With LAK with a full core hole on r²SCAN geometries, we obtain for an O atom (of a hydroxyl; neighbours Ga at 1.89 Å (which has 4 O), In at 2.16 Å (5 O), In at 2.61 Å (6 O); H at 1.040 Å; 1.04 Å from the defect) at interstitial H (charge +1; as a hydroxyl; nearest metals Ga at 2.4 Å, Ga at 2.7 Å, In at 2.8 Å, In at 2.8 Å and In at 2.8 Å) in amorphous In-Ga oxide (In:Ga = 1:1) (1 eV broadening, energy scale calibrated to ZnO's measured peak) (remark: such values missed their lab check; a learned potential made the glass) an O K-edge absorption threshold (taken at a cross-section of 0.25 Mb) of 533.40 eV, a spectral centroid E_c of the oxygen K-edge absorption in the range 528 to 548 eV of 539.75 eV, an O K-edge XANES peak energy (peak 1 of 2) of 534.6 eV and an O K-edge photoabsorption peak location (no. 2 of 2) of 540.5 eV.